Simulation summary

Task: estimate the DFT-r2SCAN result for the (110) facet of PdRu4Si5 (P4/mmm, No. 123) (film 6.2 angstroms in thickness).
Answer: mean distance to the nearest neighbour 2.477 Å, distance between the film's outermost nuclei 4.310 Å and shortest distance between two atoms 2.419 Å

Task: estimate the optPBE-vdW result for the (010) surface of La2NiTiO6 (P21/c) (5.5 Å film) (remark: doubtful: it includes the strain energy of another functional's geometry).
Answer: surface energy 1.21 J/m2